Q: What does r2SCAN+U give for AgCoF6 (P-1)?
A: The cell volume per atom is 13.1 Å3/atom.

Q: What does r²SCAN give for β-CrAsO4?
A: The cell volume per atom is 11.2 Å3/atom.

Q: What does PBEsol give for Pr2MgO4 (Cmce)?
A: The cell volume per atom is 13.2 Å3/atom.

Task: estimate the r²SCAN result for orthorhombic Sr2N2H4 (Imm2, orthorhombic).
Answer: cell volume per atom 14.6 Å3/atom

Q: What does PBE give for orthorhombic TmSI (Pmmn, orthorhombic)?
A: The cell volume per atom is 37.6 Å3/atom.

Q: What does r²SCAN give for trigonal Zn2YCsPo4 (P-3m1, trigonal)?
A: The cell volume per atom is 37.2 Å3/atom.

Task: estimate the HSE06 result for rhombohedral MgGeB2O6 (R-3, rhombohedral).
Answer: cell volume per atom 8.7 Å3/atom

Task: estimate the HSE06 result for hexagonal SnSrLi2 (P63mc, hexagonal).
Answer: cell volume per atom 27.4 Å3/atom